an O vacancy with added Cl near the interface of orthorhombic Hf0.5Zr0.5O2(100) on amorphous SiO2 (in orthorhombic Hf<sub>0.5</sub>Zr<sub>0.5</sub>O<sub>2</sub>, 0.3 Å from interface 1) was studied in HSE06 (remark: one site in one model; this method missed its lab check), where its isotropic Zr-91 hyperfine coupling of the atom with the most spin (charge state 0) equals 115.9 MHz.
Within HSE06, vacant O site near the boundary between non-crystalline ZrO<sub>2</sub> and non-crystalline SiO<sub>2</sub> (within a-ZrO<sub>2</sub>, 5.6 Å beyond interface 1, first shell of 3 Zr) (remark: one site in one model; this method missed its lab check) is found to have an isotropic Zr-91 hyperfine coupling of the atom with the most spin (charge state +1) of -103.5 MHz.